Simulation summary

| crystal | case | functional | remark | result |
|---|---|---|---|---|
| CH2NH2* → CH2NH* + H* on the Al-terminated NiAl(100) surface | - | RPBE//rev-vdW-DF2 | not checked against measurements | ΔE of reaction with adsorbates at infinite separation -0.34 eV |
| the reaction N2H4* → NH2NH* + H* on Mo(110) precovered with 2.3 (EtCp) per nm² | 1.75 nm² cell | optB88-vdW//rev-vdW-DF2 | not checked against measurements | ΔE of reaction with adsorbates at infinite separation -1.27 eV |
| H-terminated Si(110) (one H per surface Si atom) | etch step (*Si)(*SiH)2Si• + HF(g) → (*Si)(*SiH)2SiF + H(g) (the dangling bond taking F from HF), supercell cross-section 1.25 nm² | RPBE//r2SCAN+rVV10 | not checked against measurements | reaction energy ΔEr (free reactants → free products) 0.39 eV |
| OH-terminated α-cristobalite SiO2(101), 4.9 single SiOH/nm² | reaction O-V(NMe2)3* → O-VH(NMe2)2* + MeN=CH2 (β-hydride elimination; following O-H* + V(NMe2)4 → O-V(NMe2)3* + HNMe2; the grafted V is bonded to one O of the surface), periodic surface cell, 1.63 nm² | RPBE//r2SCAN+rVV10 | not checked against measurements; the initial surface has a lower form; the reference surface isn't in its lowest form | reaction energy including product desorption 1.45 eV; reaction energy to separated products at the most favourable site found 1.25 eV; energy of reaction to the adsorbed products (desorption not included) 1.55 eV |
| reaction Zr(CH3C(CH2)CH3)Cp2Cl* → ZrCp2Cl* + CH3C(CH2)CH3* on Al-terminated D023-ZrAl3(110) | - | rev-vdW-DF2 | this method puts whole depositions too far uphill | ΔE of reaction with adsorbates at infinite separation -0.67 eV |
| the reaction cyclo[CH(SiH3)CHCHCHCH]* → cyclo[CH(SiH2)CHCHCHCH]* + H* on Si-terminated Mo5Si3(110) | - | optB88-vdW//rev-vdW-DF2 | not checked against measurements | ΔE of reaction with adsorbates at infinite separation -0.90 eV |
| NH3* → NH2* + H* on Ru(0001) already carrying 3.9 × 10¹⁴ C2H5/cm² | cell cross-section 1.02 nm^2 | optB88-vdW//rev-vdW-DF2 | not checked against measurements | ΔE of reaction with adsorbates at infinite separation -0.21 eV |
| dissociation of adsorbed Ti(N(CH3)2)2Cl2 into adsorbed Ti(N(CH3)2)Cl2 and adsorbed N(CH3)2 on Si/Ti-terminated Ti5Si3(0001) | - | r2SCAN+rVV10//rev-vdW-DF2 | this method puts whole depositions too far uphill; run without spin, with rev-vdW-DF2's change with spin added; the program warned about an electronic state | ΔE of reaction with adsorbates at infinite separation -0.99 eV |
| hydroxylated rutile SnO2(110), with 4.7 terminal OH and 4.7 bridging OH per nm² | reaction O-H* + O-ZnEt* → (O)2Zn* + C2H6 (later ligand exchange; following O-H* + ZnEt2 → O-ZnEt* + C2H6; the grafted Zn is bonded to one O and one OH of the surface), 1.29 nm² cell | rev-vdW-DF2//r2SCAN+rVV10 | not checked against measurements; sensitive to the slab's thickness | reaction energy including product desorption 0.57 eV; energy of reaction to the adsorbed products (desorption not included) 0.20 eV; E_des (product) 0.37 eV |
| amorphous phosphosilicate with a 1:8 phosphorus-to-silicon atom ratio (represented by Si32P4O74) | reaction P=O + H2 → P(H)-OH of one molecule with one P=O bond, one reacting P=O bond (1.45 Å, chosen for a low TS), attacked P center bonded to 4 O in all, the bond's O to 1 P | r2SCAN on r2SCAN+rVV10 geometries | the same calculation in r2SCAN+rVV10 missed its lab check on reaction energies; the glass is a bond-switching model | reaction energy ΔE referenced to the isolated molecule and the bare glass, negative if favorable 0.64 eV |
| the reaction SiCl2F2* → SiCl2F* + F* on Ni/Si-terminated NiSi(010) (axes b < a < c) | - | RPBE//rev-vdW-DF2 | not checked against measurements | ΔE of reaction with adsorbates at infinite separation -0.55 eV |
| (0001) surface of β-Si3N4 covered with NH2 (6.0 nm⁻²) and NH (6.0 nm⁻²) | reaction Ga-N-H* + AlCl3 → Ga-N-AlCl2* + HCl (next cycle's ligand exchange; following N-H* + GaMe3 → N-GaMe2* + CH4 and then N-GaMe2* + NH3 → N-GaMe(NH2)* + CH4 and then N-GaMe(NH2)* + NH3 → N-Ga(NH2)2* + CH4; the grafted Ga is bonded to one N and one NH2 of the surface), slab area 1.50 nm² per cell | HSE06-D3(BJ)//r2SCAN+rVV10 | not checked against measurements; other bonds change too | reaction energy after byproduct desorption, relative to the separated reactants -0.81 eV; energy of reaction with all products still adsorbed, relative to the isolated reactants -2.70 eV; energy cost of releasing the product molecule from the surface into the gas phase 1.90 eV |
| surface reaction Mo(NH3)P(ads) → Mo(NH3)(ads) + P(ads) on the Mo/N-terminated (001) plane of β-Mo2N | - | optB88-vdW//rev-vdW-DF2 | this method puts whole depositions too far uphill | ΔE of reaction with adsorbates at infinite separation 0.11 eV |
| N2H4* → 2 NH2* at an Ir(211) surface covered beforehand by 1.6 (EtCp) per square nanometre | cell cross-section 1.82 nm^2 | optB88-vdW//rev-vdW-DF2 | not checked against measurements | ΔE of reaction with adsorbates at infinite separation -2.50 eV |
| CCHCHO* + O* -> CCHCO* + OH* on Pt (111) | - | r2SCAN+rVV10//rev-vdW-DF2 | not checked against measurements | ΔE of reaction with adsorbates at infinite separation -0.26 eV |
| CCCHCCF* dissociating to CCCHCC* + F* on Al/Cu-terminated θ-CuAl2(101) | - | r2SCAN+rVV10//rev-vdW-DF2 | not checked against measurements | ΔE of reaction with adsorbates at infinite separation -1.88 eV |
| reaction of adsorbed cyclo[CCH2CHCHCCHCHCH] with adsorbed O to adsorbed cyclo[CCHCHCHCCHCHCH] and OH on Rh(100) | - | r2SCAN+rVV10//rev-vdW-DF2 | not checked against measurements | ΔE of reaction with adsorbates at infinite separation -0.18 eV |
| elementary step *CO2 → *CO + *O over Sc/Si-terminated ScSi(010) (lattice parameters ordered c < a < b) | - | rev-vdW-DF2 | not checked against measurements | ΔE of reaction with adsorbates at infinite separation -0.17 eV |
| the reaction CCHCHCHC* → CCHCHCC* + H* on Al/Ir-terminated IrAl(110) precovered with 15.6 Al per nm² | 1.02 nm² cell | RPBE//rev-vdW-DF2 | not checked against measurements; the surface itself rearranges | ΔE of reaction with adsorbates at infinite separation 1.00 eV |
| Cl loss from NiCl2* to give NiCl* and Cl* on the Si-terminated (111) facet of NiSi2 already carrying 15.6 Ni adatoms per nm² | cell cross-section 1.15 nm^2 | optB88-vdW//rev-vdW-DF2 | this method puts whole depositions too far uphill | ΔE of reaction with adsorbates at infinite separation 0.31 eV |
| the reaction Ru(dmbd)(CO)* → Ru(dmbd)* + CO* on Al/Ru-terminated RuAl(110) | dmbd: 2,3-dimethylbutadiene | rev-vdW-DF2 | this method puts whole depositions too far uphill | ΔE of reaction with adsorbates at infinite separation -0.13 eV |
| reaction Hf(N(CH3)2)(NH2)(Cp)* → Hf(N(CH3)2)(Cp)* + NH2* on Hf/N-terminated HfN(100) | - | rev-vdW-DF2 | this method puts whole depositions too far uphill | ΔE of reaction with adsorbates at infinite separation 0.52 eV |
| organosilicate glass (SiCOH) with CH3/Si = 1 (Si22C22O33H66 model) | reaction Si-O + CH3OH → Si-OCH3 + H-O of one molecule with one Si-O bond, single site chosen for a low-energy transition state: bond length 1.64 Å, Si under attack with 3 O and 1 C neighbors, departing O with 2 Si neighbors and a bond angle of 127° | r2SCAN on r2SCAN+rVV10 geometries | the same calculation in r2SCAN+rVV10 missed its lab check on reaction energies; the glass is a bond-switching model | reaction energy ΔE referenced to the isolated molecule and the bare glass, negative if favorable 0.06 eV |
| reaction CCCCC* → CCC* + C2* on Al/Cu-terminated η2-CuAl(001) (axes b < c < a) | - | RPBE//rev-vdW-DF2 | not checked against measurements | ΔE of reaction with adsorbates at infinite separation 1.38 eV |
| adsorbate-free TiN(111) ending in a top layer of Ti | etch step NF3(g) → 3 F (each on 3 Ti) + N (on 3 Ti) (NF3 breaking its N-F bond), 0.93 nm^2 surface supercell | rev-vdW-DF2//r2SCAN+rVV10 | not checked against measurements; its electronic state is in doubt; r2SCAN+rVV10's magnetism here may be an artefact | ΔE from the separated reactants to the product -16.32 eV |
| amorphous-phase TiSi2O6 | reaction Si-O + H2O → Si-OH + H-O of one molecule with one Si-O bond, for one representative 1.61 Å Si–O bond, attacked Si coordinated by 4 O, leaving O by 2 Si, Si–O–Si angle 155° | PBE0-D3(BJ) on r2SCAN+rVV10 geometries | the same calculation in r2SCAN+rVV10 missed its lab check on reaction energies; a learned potential made the glass; other bonds change too; the search is unsure in glasses with a metal | reaction energy ΔE referenced to the isolated molecule and the bare glass, negative if favorable -0.08 eV |
| reaction SiH2Cl2* → SiH2Cl* + Cl* on Si-terminated tetragonal WSi2(112) precovered with 4.8 CH3 per nm² | cell cross-section 1.24 nm^2 | optB88-vdW//rev-vdW-DF2 | not checked against measurements; the surface itself rearranges; the layer rearranges into a higher form than its reference, and a lower one may exist | ΔE of reaction with adsorbates at infinite separation 0.36 eV |
| bare bixbyite In2O3(111) slab | etch step *InCl2 + HCl(g) → *InCl2-Cl + H (on 1 O) (HCl splitting its H-Cl bond; once the site has reacted with 2 HCl), supercell cross-section 1.78 nm² | HSE06-D3(BJ)//r2SCAN+rVV10 | not checked against measurements; other bonds change too; the product isn't quite the equation's; the reference surface relaxed to a lower form | reaction energy ΔEr (product relative to isolated reactants) -1.29 eV |
| amorphous-phase As2Se3 | reaction Se-Se + H2 → Se-H + H-Se of one molecule with one Se-Se bond, bond length 2.37 Å at one typical site, Se under attack bonded to 1 Se and 1 As, leaving Se to 1 Se and 1 As, inclined 101° to the bond | PBE0-D3(BJ) on r2SCAN+rVV10 geometries | the same calculation in r2SCAN+rVV10 missed its lab check on reaction energies; a learned potential made the glass | reaction energy ΔE referenced to the isolated molecule and the bare glass, negative if favorable -0.06 eV |
| the reaction SiFI* → SiI* + F* on Co/Si-terminated CoSi2(110) | - | rev-vdW-DF2 | not checked against measurements | ΔE of reaction with adsorbates at infinite separation -0.10 eV |
| pristine Cu(111) surface | reaction Co(C5H5)(CO)* → Co(C5H5)* + CO* (further dissociation; following CoCp(CO)2 → Co(C5H5)(CO)* + CO*; the grafted Co is bonded to three Cu of the surface), periodic surface cell, 0.88 nm² | RPBE//r2SCAN+rVV10 | not checked against measurements | E_rxn 0.74 eV; ΔEr to the product at the lowest-energy site found 0.66 eV |
| Si3H8* dissociating into SiH3SiH2* and SiH3* on Si-terminated RhSi (MnP type) (011) (indexed with b < a < c) precovered with 12.6 Si per square nanometre | cell cross-section 1.58 nm^2 | optB88-vdW//rev-vdW-DF2 | not checked against measurements; the search may have missed a lower arrangement of the layer | ΔE of reaction with adsorbates at infinite separation -0.97 eV |